compound & symmetry & system & method & remark & surface formation energy [J m⁻²] \\
\hline
Sr2AlRuO6 & Fm-3m & (100) surface & r²SCAN & may be polar & 1.4 \\